{"compound": "mu-phase Ta7Fe6", "method": "PBEsol", "energy of formation [eV/atom]": -0.21}
{"compound": "In2AlP2As", "space_group": "Cm, no. 8", "method": "LAK", "remark": "doubtful: it includes the strain energy of another functional's geometry", "energy of formation [eV/atom]": -0.52}
{"compound": "Na2YLaO4", "space_group": "P2/m", "method": "optB88-vdW", "remark": "doubtful: it includes the strain energy of another functional's geometry", "energy of formation [eV/atom]": -3.02}
{"compound": "Na2UO3", "space_group": "C2/m, no. 12", "method": "MACE-MPA-0+D3(BJ) (machine-learned potential)", "energy of formation [eV/atom]": -2.56}